Computed values

Within GFN1-xTB (tight binding), trigonal AlInPAs [P3m1, no. 156] (-2.4% biaxial strain in the (0001) plane, other dimensions held) (remark: without LO-TO splitting) is found to have a highest optical phonon frequency at Γ of 441 cm^-1.